Calculated properties

We ran rSCAN on defect chalcopyrite cadmium indium selenide and found that its direction-averaged hole mass m$_h$ (harmonic mean) is 0.337 m₀.

When a nanosheet of 3R-molybdenum diselenide (4 layers) is calculated with r2SCAN+rVV10, the direction-averaged hole mass m$_h$ (harmonic mean) is 0.956 m₀.

We ran SCAN on CdTeMoO$_6$ (P-42$_1$m, tetragonal) (remark: doubtful) and found that its direction-averaged hole mass m$_h$ (harmonic mean) is 2.212 m₀.

We ran SCAN on Sb$_2$NbVO$_{10}$ (Pm, monoclinic) (remark: doubtful) and found that its direction-averaged hole mass m$_h$ (harmonic mean) is 8.001 m₀.

When Mo3Se2S4 (P1) is calculated with DFT (LDA), the direction-averaged hole mass m$_h$ (harmonic mean) is 0.735 m₀.

We ran r2SCAN+D3(BJ) on a nanosheet of HfZrSe$_4$ (C2/m, monoclinic) (1 layer) and found that its direction-averaged hole mass m$_h$ (harmonic mean) is 0.197 m₀.

We ran r2SCAN+SOC on bismuth telluroiodide (P3m1, trigonal) and found that its direction-averaged hole mass m$_h$ (harmonic mean) is 0.529 m₀.

We ran DFT (PBEsol) on Mg$_4$Zn$_3$CdTe$_8$ (R3m, rhombohedral) and found that its direction-averaged hole mass m$_h$ (harmonic mean) is 0.247 m₀, its isotropic shear modulus μ (Hill approximation) is 15.22 GPa, its Hill-averaged Young's modulus is 40.63 GPa, its elastic tensor component C$_{11}$ is 64.87 GPa, its elastic tensor component C$_{12}$ is 30.09 GPa and its elastic tensor component C$_{13}$ is 27.02 GPa.